Calculations on P on C's site next to Ti on Si's site in 4H-SiC (P63mc) (4H polytype, charge 0, Cs but nearly C3v symmetry) with RPBE at r2SCAN's lattice yield a mean P–Si distance (defect P to 3 Si neighbours) of 2.157 Å.